Crystal; System; Functional; Remark; Result
CH₃CNCH + O → CH₂CNCH + OH reaction with all species adsorbed on Ir(111); -; harmonic transition-state theory on rev-vdW-DF2; this method missed its lab check on barriers; "log10(k_f/s⁻¹) at 200 °C, per site at unit coverages 2.0; log10(k_f/s⁻¹) at 300 °C, per site at unit coverages 3.9; log10(k_f/s⁻¹) at 400 °C, per site at unit coverages 5.2; common logarithm of the rate constant of the back reaction in s⁻¹ per site, at 300 °C and unit coverages 5.8"
breakup of surface-bound CH₂C into surface-bound CHC and H fragments on (021)-oriented, Si-terminated C49 TiSi₂ (crystal axes chosen so that a < c < b); -; harmonic transition-state theory on rev-vdW-DF2; this method missed its lab check on barriers; "base-10 logarithm of the forward reaction rate constant in s⁻¹ at 200 °C 6.4; base-10 logarithm of the forward reaction rate constant in s⁻¹ at 300 °C 7.5; base-10 logarithm of the forward reaction rate constant in s⁻¹ at 400 °C 8.3; common logarithm of the rate constant of the back reaction in s⁻¹ per site, at 300 °C and unit coverages 6.7"
*COH → *CO + *H over Rh(211); -; harmonic transition-state theory on r2SCAN+rVV10//rev-vdW-DF2; "the same calculation in rev-vdW-DF2 missed its lab check on barriers; the slab's lower magnetic state isn't used"; "base-10 logarithm of the forward reaction rate constant in s⁻¹ at 200 °C 10.3; base-10 logarithm of the forward reaction rate constant in s⁻¹ at 300 °C 10.7; base-10 logarithm of the forward reaction rate constant in s⁻¹ at 400 °C 11.0; common logarithm of the rate constant of the back reaction in s⁻¹ per site, at 300 °C and unit coverages 1.2"
*Al(N(CH₃)₂)2 + *TiBr₄ → *Al(N(CH₃)₂)2Br + *TiBr₃ step over the Al-terminated γ-TiAl (110) facet; -; harmonic transition-state theory on RPBE//rev-vdW-DF2; "may include the slab's own magnetism; the program warned about an electronic state; close to its periodic image, so may depend on the cell's size; a lower minimum lies just before the saddle"; "log10(k_f/s⁻¹) at 200 °C, per site at unit coverages 7.5; log10(k_f/s⁻¹) at 300 °C, per site at unit coverages 8.4; log10(k_f/s⁻¹) at 400 °C, per site at unit coverages 9.0"
cleavage of a bond to Cl in SiClOCH(CH₂N(CH₃)₂)(CH₃)* forming SiOCH(CH₂N(CH₃)₂)(CH₃)* and Cl* on δ-Ni₂Si(100) with Ni termination (lattice constants b < a < c); -; harmonic transition-state theory on r2SCAN+rVV10//rev-vdW-DF2; "the same calculation in rev-vdW-DF2 missed its lab check on barriers; the barrier may be far too high, as the path may not begin at the reactant's lowest pose"; "base-10 logarithm of the forward reaction rate constant in s⁻¹ at 200 °C 8.4; base-10 logarithm of the forward reaction rate constant in s⁻¹ at 300 °C 9.1; base-10 logarithm of the forward reaction rate constant in s⁻¹ at 400 °C 9.7; common logarithm of the rate constant of the back reaction in s⁻¹ per site, at 300 °C and unit coverages 7.8"
Mo(CH₂CHCH₂)₄ + H → Mo(CH₂CHCH₂)₃ + CH₃CHCH₂ reaction with all species adsorbed on Mo(110); -; harmonic transition-state theory on r2SCAN+rVV10//rev-vdW-DF2; "the same calculation in rev-vdW-DF2 missed its lab check on barriers; a lower path, on which other bonds change too, may exist; only an estimate, as no saddle converged; further bonds break past the saddle"; "log10(k_f/s⁻¹) at 200 °C, per site at unit coverages -4.3; log10(k_f/s⁻¹) at 300 °C, per site at unit coverages -1.0; log10(k_f/s⁻¹) at 400 °C, per site at unit coverages 1.3; common logarithm of the rate constant of the back reaction in s⁻¹ per site, at 300 °C and unit coverages -34.4"
reaction Ru(dmbd)(CO)3* → Ru(CO)3* + dmbd* on Ru(0001) precovered with 7.5 H per nm²; 1.59 nm² cell, dmbd: 2,3-dimethylbutadiene; harmonic transition-state theory on optB88-vdW//rev-vdW-DF2; "the same calculation in rev-vdW-DF2 missed its lab check on clean surfaces' barriers; a ligand is bound by another atom than usual; DFT didn't follow the whole path; may be too fast, as any rise to the separated fragments isn't counted"; "base-10 logarithm of the forward reaction rate constant in s⁻¹ at 200 °C -0.8; base-10 logarithm of the forward reaction rate constant in s⁻¹ at 300 °C 1.7; base-10 logarithm of the forward reaction rate constant in s⁻¹ at 400 °C 3.5"
CCCC* → CCC* + C* on Co/Si-terminated CoSi(100); -; harmonic transition-state theory on RPBE//rev-vdW-DF2; the surface itself rearranges; "base-10 logarithm of the forward reaction rate constant in s⁻¹ at 200 °C -1.1; base-10 logarithm of the forward reaction rate constant in s⁻¹ at 300 °C 1.2; base-10 logarithm of the forward reaction rate constant in s⁻¹ at 400 °C 2.8; common logarithm of the rate constant of the back reaction in s⁻¹ per site, at 300 °C and unit coverages 9.3"
surface reaction AlH₃Br(ads) + TaBr₄(ads) → TaHBr₄(ads) + AlH₂Br(ads) on Al-terminated Al₃Ta(110); -; harmonic transition-state theory on r2SCAN+rVV10//rev-vdW-DF2; the same calculation in rev-vdW-DF2 missed its lab check on barriers; "log10(k_f/s⁻¹) at 200 °C, per site at unit coverages 2.2; log10(k_f/s⁻¹) at 300 °C, per site at unit coverages 4.1; log10(k_f/s⁻¹) at 400 °C, per site at unit coverages 5.5; common logarithm of the rate constant of the back reaction in s⁻¹ per site, at 300 °C and unit coverages 5.1"
COOH* → CO* + OH* on the Mo/N-terminated β-Mo₂N(001) surface; -; harmonic transition-state theory on optB88-vdW//rev-vdW-DF2; the same calculation in rev-vdW-DF2 missed its lab check on barriers; "base-10 logarithm of the forward reaction rate constant in s⁻¹ at 200 °C 12.1; base-10 logarithm of the forward reaction rate constant in s⁻¹ at 300 °C 12.3; base-10 logarithm of the forward reaction rate constant in s⁻¹ at 400 °C 12.4; common logarithm of the rate constant of the back reaction in s⁻¹ per site, at 300 °C and unit coverages 5.6"
the reaction AlCl2F* → AlClF* + Cl* on Al-terminated Al3Ti(110); -; harmonic transition-state theory on rev-vdW-DF2; this method missed its lab check on barriers; "base-10 logarithm of the forward reaction rate constant in s⁻¹ at 200 °C 9.6; base-10 logarithm of the forward reaction rate constant in s⁻¹ at 300 °C 10.2; base-10 logarithm of the forward reaction rate constant in s⁻¹ at 400 °C 10.6; common logarithm of the rate constant of the back reaction in s⁻¹ per site, at 300 °C and unit coverages 12.2; log10 of the reactive uptake coefficient per gas-surface collision at T = 300 °C 0.0"
dissociation of adsorbed SiClI into adsorbed SiCl and adsorbed I on the Ru/Si-terminated (110) surface of CsCl-type RuSi; -; harmonic transition-state theory on optB88-vdW//rev-vdW-DF2; the same calculation in rev-vdW-DF2 missed its lab check on barriers; "base-10 logarithm of the forward reaction rate constant in s⁻¹ at 200 °C 11.5; base-10 logarithm of the forward reaction rate constant in s⁻¹ at 300 °C 11.7; base-10 logarithm of the forward reaction rate constant in s⁻¹ at 400 °C 11.8; common logarithm of the rate constant of the back reaction in s⁻¹ per site, at 300 °C and unit coverages 8.8"
the reaction Ni(iPr-amd)2* → Ni(iPr-amd)* + iPr-amd* on Al/Ni-terminated NiAl(110); iPr-amd: N,N'-diisopropylacetamidinate; harmonic transition-state theory on RPBE//rev-vdW-DF2; "the barrier may be far too high, as the path may not begin at the reactant's lowest pose; only an estimate, as no saddle converged; the reactant is unbound in this method, so this means little"; "base-10 logarithm of the forward reaction rate constant in s⁻¹ at 200 °C 1.0; base-10 logarithm of the forward reaction rate constant in s⁻¹ at 300 °C 3.2; base-10 logarithm of the forward reaction rate constant in s⁻¹ at 400 °C 4.7"
*SiI₃CH₂CHCH₂ → *SiI₂CH₂CHCH₂ + *I on the Ni/Si-terminated NiSi(111) facet; -; harmonic transition-state theory on rev-vdW-DF2; this method missed its lab check on barriers; "base-10 logarithm of the forward reaction rate constant in s⁻¹ at 200 °C 9.1; base-10 logarithm of the forward reaction rate constant in s⁻¹ at 300 °C 9.7; base-10 logarithm of the forward reaction rate constant in s⁻¹ at 400 °C 10.2; common logarithm of the rate constant of the back reaction in s⁻¹ per site, at 300 °C and unit coverages -6.0; log10 of the reactive uptake coefficient per gas-surface collision at T = 300 °C 0.0"
*HCHO → *CH₂ + *O on the Al/Co-terminated CoAl(110) facet; -; harmonic transition-state theory on r2SCAN+rVV10//rev-vdW-DF2; "the same calculation in rev-vdW-DF2 missed its lab check on barriers; the slab's lower magnetic state isn't used"; "base-10 logarithm of the forward reaction rate constant in s⁻¹ at 200 °C 6.8; base-10 logarithm of the forward reaction rate constant in s⁻¹ at 300 °C 7.9; base-10 logarithm of the forward reaction rate constant in s⁻¹ at 400 °C 8.7; common logarithm of the rate constant of the back reaction in s⁻¹ per site, at 300 °C and unit coverages 0.8; log10 of the reactive uptake coefficient per gas-surface collision at T = 300 °C 0.0"
SiHCl₂* ⟶ SiHCl* + Cl* at the Si-terminated (011) facet of RhSi (MnP structure type, lattice constants b < a < c); -; harmonic transition-state theory on rev-vdW-DF2; this method missed its lab check on barriers; "base-10 logarithm of the forward reaction rate constant in s⁻¹ at 200 °C 12.2; base-10 logarithm of the forward reaction rate constant in s⁻¹ at 300 °C 12.3; base-10 logarithm of the forward reaction rate constant in s⁻¹ at 400 °C 12.4; common logarithm of the rate constant of the back reaction in s⁻¹ per site, at 300 °C and unit coverages 9.7"